First-principles data

## dissociation of adsorbed AlH(N(CH₃)₃) into adsorbed AlH and adsorbed N(CH₃)₃ on Co(0001)
RPBE//rev-vdW-DF2 results
activation energy (Ea) relative to the adsorbed reactant state: 0.71 eV

## normal near-interfacial Si-Si bond (S added) in SiO₂-on-Si(001) model 3, 1.6 Å into the Si from interface 1
HSE06 hybrid DFT results
remark: one site in one model; not checked against measurements
passivation reaction energy (negative if exothermic) exchanging atoms with orthorhombic S8 (Fermi level at mid-gap of Si): -0.60 eV
passivation reaction energy (negative if exothermic) from H2S, releasing H2 (Fermi level at mid-gap of Si): -0.18 eV